DFT results

Crystal	Space group	System	Method	Remark	Formation energy [eV/atom]
orthorhombic YTiB4	Pmmm, no. 47	(1+1) SL	MS0	doubtful: it includes the strain energy of another functional's geometry	-0.71
Be5CdTe6	P31m	-	r²SCAN+D3(BJ)-ATM+SOC	-	-0.43
tetragonal V$_{4}$NbC$_{4}$	#87	-	LDA	doubtful: it includes the strain energy of another functional's geometry	-0.54
orthorhombic AgCu$_{3}$Al$_{2}$	#65	-	PBEsol	-	-0.14
tetragonal ZrTi$_{2}$InB	#123	-	PBEsol	-	-0.42
monoclinic Fr$_{2}$CsK$_{3}$I$_{6}$	#12	-	PBEsol	-	-1.63
rhombohedral VPdS$_{2}$	#166	-	r²SCAN	-	-0.80
trigonal ordered Hf$_{0.5}$Ti$_{1.5}$Zn	#164	-	HSE06	doubtful: it includes the strain energy of another functional's geometry	-0.09